At the r²SCAN level, Ir at the Σ3 (111)[1-10] symmetric tilt grain boundary in bcc Mo (substituting on the most compressed Mo site, one solute atom per 0.69 nm²) (remark: this method missed its lab check) shows a segregation energy ΔE_seg from a bulk Mo substitutional site (negative if bound) of -1.47 eV.

According to r²SCAN, Si at the Mo/TaN coincidence phase boundary, (110) plane of Mo against the N-terminated (0001) plane of WC-type TaN (substituting on the most open Mo site, one solute atom per 1.05 nm², matched at 15:14 surface cells, rotated by 0.4°, TaN strained by 1.4% and -0.7%) (remark: not checked against measurements; an idealized interface, with no sites tried inside the TaN) has a segregation energy ΔE_seg from a bulk Mo substitutional site (negative if bound) of -0.14 eV.

At the r²SCAN level, interfacial Bi in the Mo(110)/Ti-TiN(111) coincidence interface (Ti-terminated TiN) (substituting on the most open Mo site, one solute atom per 0.98 nm², matched at 14:13 surface cells, rotated by 0.8°, TiN strained by 0.2% and -2.7%) (remark: not checked against measurements; an idealized interface, with no sites tried inside the TiN) shows a segregation energy ΔE_seg from a bulk Mo substitutional site (negative if bound) of -1.18 eV.

At the r²SCAN level, Ru at the coincidence interface of Mo(110) with Ti(0001) (most stable interstitial site, one solute atom per 1.05 nm², matched at 15:14 surface cells, rotated by 0.4°, Ti strained by 1.4% and -0.6%) (remark: not checked against measurements; an idealized interface, with no sites tried inside the Ti; the partner has distorted; may depend strongly on the coverage) shows a segregation energy ΔE_seg from a bulk Mo substitutional site (negative if bound) of -2.52 eV.

According to r²SCAN, Zr at the coincidence interface of Mo(110) with Si-terminated 3C-SiC(111) (substituting on the most compressed Mo site, one solute atom per 0.84 nm², matched at 6:5 surface cells, rotated by 19.5°, SiC strained by 2.3% and 0.2%) (remark: not checked against measurements; an idealized interface, with no sites tried inside the SiC) has a segregation energy ΔE_seg from a bulk Mo substitutional site (negative if bound) of 0.15 eV.

At the r²SCAN level, Hf at the Mo/β-Si3N4 coincidence phase boundary, (110) plane of Mo against (0001) plane of β-Si3N4 (substituting on the most open Mo site, one solute atom per 1.05 nm², matched at 15:2 surface cells, rotated by 19.5°, Si3N4 strained by 3.6% and 1.5%) (remark: not checked against measurements; an idealized interface, with no sites tried inside the Si3N4) shows a segregation energy ΔE_seg from a bulk Mo substitutional site (negative if bound) of -1.15 eV.

At the r²SCAN level, Co at the coincidence-site interface formed by joining Mo(110) to Ru(0001) (substitution at the most open Mo site, coverage one solute per 1.05 nm², 15:16 surface-cell coincidence, twist 24.7°, Ru strained 3%/0.9%) (remark: not checked against measurements; an idealized interface, with no sites tried inside the Ru) shows a segregation energy ΔE_seg from a bulk Mo substitutional site (negative if bound) of -0.29 eV.